Computed values

orthorhombic Sc4S3 (space group Cmmm) by GGA-PBEsol → density of states within about 0.2 eV of the Fermi level 0.461 states/eV per atom